First-principles data

Crystal; Case; Theory; Remark; Result
the reaction MoO2(acac)2* → MoO2(acac)* + acac* on Mo(110) precovered with 24.0 B per nm²; 1.75 nm² cell, acac: acetylacetonate; r²SCAN+rVV10//rev-vdW-DF2; "the same calculation in rev-vdW-DF2 missed its lab check on clean surfaces' barriers; the search may have missed a lower arrangement of the layer; the saddle is mainly another motion than the bond's breaking"; energy of the transition state relative to the gas-phase reactant -2.00 eV
the reaction Ru(C6H6)(tmm)* → Ru(cyclo[CCHCHCHCHCH])(tmm)* + H* on Ru(0001) precovered with 10.1 H per nm²; 1.59 nm² cell, tmm: trimethylenemethane; RPBE//rev-vdW-DF2; "the barrier may be too high, as the path starts above the reactants' lowest state; the search may have missed a lower arrangement of the layer; any barrier to entering the layer is left out"; energy of the transition state relative to the gas-phase reactant 1.00 eV
dissociation of adsorbed CH3OH into adsorbed CH3O and H on Rh(111) at an EtCp precoverage of 1.9 nm⁻²; supercell area of 1.57 nm²; optB88-vdW//rev-vdW-DF2; "the same calculation in rev-vdW-DF2 missed its lab check on clean surfaces' barriers; any barrier to entering the layer is left out"; energy of the transition state relative to the gas-phase reactant 0.10 eV
reaction Si3H8* → SiH3SiH2* + SiH3* on Si-terminated IrSi(011) (axes b < a < c) precovered with 4.4 PF3 per nm²; supercell area of 1.57 nm²; RPBE//rev-vdW-DF2; further bonds break past the saddle; energy of the transition state relative to the gas-phase reactant 3.29 eV
Al(CH3)2Cl* dissociation into Al(CH3)2* and Cl* on Al-terminated RuAl(100) with 13.0 preadsorbed F atoms per nm²; supercell area of 1.07 nm²; RPBE//rev-vdW-DF2; "the layer rearranges into a higher form than its reference, and a lower one may exist; any barrier to entering the layer is left out"; energy of the transition state relative to the gas-phase reactant 0.19 eV
reaction Cu(P(CH3)3)(acac)* → Cu(acac)* + P(CH3)3* on Al-terminated θ-CuAl2(001) precovered with 2.7 CH3CH(CH2)CH3 per nm²; 1.83 nm² cell, acac: acetylacetonate; r²SCAN+rVV10//rev-vdW-DF2; "the same calculation in rev-vdW-DF2 missed its lab check on clean surfaces' barriers; the saddle has no imaginary mode on a rigid slab; the surface itself rearranges; the search may have missed a lower arrangement of the layer; further bonds break past the saddle"; energy of the transition state relative to the gas-phase reactant -3.14 eV
SiF2I2* dissociation to SiFI2* + F* over Si-terminated HfSi(210) (lattice constants b < c < a); -; rev-vdW-DF2; "this method missed its lab check; it probably has a faster way to split"; energy of the transition state relative to the gas-phase reactant -1.19 eV
SiH2I2* → SiHI2* + H* over Ni-terminated δ-phase Ni2Si(100) (setting b < a < c) carrying 22.9 Ni atoms nm⁻²; supercell area of 1.05 nm²; r²SCAN+rVV10//rev-vdW-DF2; "the same calculation in rev-vdW-DF2 missed its lab check on clean surfaces' barriers; may include the slab's own magnetism; the saddle is mainly another motion than the bond's breaking; further bonds break past the saddle"; energy of the transition state relative to the gas-phase reactant -1.51 eV
elementary step AlH(CH3)2* → Al(CH3)2* + H* on Al3Sc(111) (Al/Sc termination, I precoverage 5.2 nm⁻²); supercell area of 1.16 nm²; RPBE//rev-vdW-DF2; any barrier to entering the layer is left out; energy of the transition state relative to the gas-phase reactant -0.07 eV
Cl elimination from adsorbed NiCl2 to adsorbed NiCl on Si-terminated NiSi2(111) already carrying 8.7 Cl/nm²; supercell area of 1.15 nm²; RPBE//rev-vdW-DF2; "the saddle has no imaginary mode on a rigid slab; the surface itself rearranges; any barrier to entering the layer is left out"; energy of the transition state relative to the gas-phase reactant 1.81 eV
the reaction Pt(CH3)3(Cp)* → Pt(CH2)(CH3)2(Cp)* + H* on Si-terminated PtSi(011) (axes b < a < c) precovered with 5.7 Cl per nm²; 1.58 nm² cell; RPBE//rev-vdW-DF2; "the surface itself rearranges; the layer rearranges into a higher form than its reference, and a lower one may exist"; energy of the transition state relative to the gas-phase reactant 4.17 eV
the reaction SiF4* → SiF3* + F* on Si-terminated Mo3Si(110) precovered with 14.8 Si per nm²; 1.35 nm² cell; RPBE//rev-vdW-DF2; the layer has a lower arrangement that the search missed; "energy of the transition state relative to the gas-phase reactant 1.57 eV; energy of the transition state less that on the clean surface, both relative to the gas 0.43 eV"
Ni(CO)4* → Ni(CO)3* + CO* step on a mixed Al/Ni-terminated NiAl(110) slab carrying 4.3 co-adsorbed CO per nm² beforehand; supercell area of 0.94 nm²; RPBE//rev-vdW-DF2; any barrier to entering the layer is left out; energy of the transition state relative to the gas-phase reactant 0.42 eV
AlCl3* dissociation into AlCl2* and Cl* on Al-terminated Al3Ti(110) with 15.0 preadsorbed F atoms per nm²; supercell area of 1.4 nm²; RPBE//rev-vdW-DF2; "the saddle has no imaginary mode on a rigid slab; the surface itself rearranges; counts from the reactant's rearranged layer; may include a further rebuilding of the surface; any barrier to entering the layer is left out"; energy of the transition state relative to the gas-phase reactant 0.12 eV
the reaction CoCl2* → CoCl* + Cl* on Co/Si-terminated CoSi(100) precovered with 8.5 Cl per nm²; 1.17 nm² cell; RPBE//rev-vdW-DF2; "the barrier may be too high, as the path starts above the reactants' lowest state; the surface itself rearranges; the layer rearranges into a higher form than its reference, and a lower one may exist; any barrier to entering the layer is left out; only an estimate, as no saddle converged"; energy of the transition state relative to the gas-phase reactant 2.32 eV
the reaction Ir(CH2CHCH2)3* → Ir(CH2CHCH2)2(CH2CCH2)* + H* on Ir(111) precovered with 5.6 NH per nm²; 1.61 nm² cell; RPBE//rev-vdW-DF2; "the layer has a lower arrangement that the search missed; the search may have missed a lower arrangement of the layer; any barrier to entering the layer is left out"; energy of the transition state relative to the gas-phase reactant 1.77 eV
Ti(CH3)Cl3* → TiCl3* + CH3* on C54-TiSi2(111) (Si-terminated) with 3.7 N(CH3)2/nm² preadsorbed; supercell area of 1.36 nm²; rev-vdW-DF2; "this method missed its lab check on clean surfaces' barriers; the barrier may be far too high, as the path may not begin at the reactant's lowest pose; any barrier to entering the layer is left out"; energy of the transition state relative to the gas-phase reactant 0.24 eV
TaI5* → TaI4* + I* on Al-terminated Al3Ta(110) with 17.2 Al/nm² preadsorbed; supercell area of 1.4 nm²; optB88-vdW//rev-vdW-DF2; the same calculation in rev-vdW-DF2 missed its lab check on clean surfaces' barriers; "energy of the transition state relative to the gas-phase reactant -2.10 eV; energy of the transition state less that on the clean surface, both relative to the gas 0.39 eV"
the reaction Ni(EtCp)2* → Ni(cyclo[C(CHCH3)CHCHCHCH])(EtCp)* + H* on Ni/Si-terminated NiSi(111) precovered with 2.6 N(CH3)2 per nm²; 1.54 nm² cell; optB88-vdW//rev-vdW-DF2; "the same calculation in rev-vdW-DF2 missed its lab check on clean surfaces' barriers; any barrier to entering the layer is left out"; energy of the transition state relative to the gas-phase reactant -0.71 eV
dissociation of adsorbed SiHCl3 into SiCl3* and H* on Si-terminated TaSi2(10-12) bearing 7.9 CH3 per nm²; supercell area of 1.53 nm²; RPBE//rev-vdW-DF2; "the layer has a lower arrangement that the search missed; the surface itself rearranges; the barrier may be too low, as DFT didn't follow the whole path"; energy of the transition state relative to the gas-phase reactant 1.80 eV
SiHCl3* dissociation into SiCl3* and H* on Si-terminated NbSi2(10-12) with 16.3 preadsorbed F atoms per nm²; supercell area of 1.53 nm²; r²SCAN+rVV10//rev-vdW-DF2; "the same calculation in rev-vdW-DF2 missed its lab check on clean surfaces' barriers; the layer has a lower arrangement that the search missed; the barrier may be too high, as the path starts above the reactants' lowest state; the surface itself rearranges; the layer rearranges into a higher form than its reference, and a lower one may exist; may include a further rebuilding of the surface"; energy of the transition state relative to the gas-phase reactant 3.14 eV
WO2Cl2* → WOCl2* + O* on Cl-precovered, Si-terminated tetragonal WSi2(112) (8.0 Cl/nm²); supercell area of 1.24 nm²; r²SCAN+rVV10//rev-vdW-DF2; "the same calculation in rev-vdW-DF2 missed its lab check on clean surfaces' barriers; the layer has a lower arrangement that the search missed; the surface itself rearranges; the layer rearranges into a higher form than its reference, and a lower one may exist; may include a further rebuilding of the surface"; "energy of the transition state relative to the gas-phase reactant -0.33 eV; energy of the transition state less that on the clean surface, both relative to the gas 1.83 eV"
Al(C2H5)3* → Al(C2H5)2* + C2H5* step on a mixed Al/Co-terminated CoAl(110) slab carrying 4.4 co-adsorbed C2H5 per nm² beforehand; supercell area of 0.91 nm²; r²SCAN+rVV10//rev-vdW-DF2; "the same calculation in rev-vdW-DF2 missed its lab check on clean surfaces' barriers; the layer rearranges into a higher form than its reference, and a lower one may exist; getting through the layer probably has a higher barrier; the slab's lower magnetic state isn't used"; energy of the transition state relative to the gas-phase reactant -0.24 eV
the reaction Al(EtCp)(CH3)2* → Al(EtCp)(CH3)* + CH3* on Al-terminated Ni2Al3(10-11); -; rev-vdW-DF2; "this method missed its lab check; the saddle has no imaginary mode on a rigid slab; the saddle is mainly another motion than the bond's breaking; further bonds break past the saddle"; energy of the transition state relative to the gas-phase reactant -1.81 eV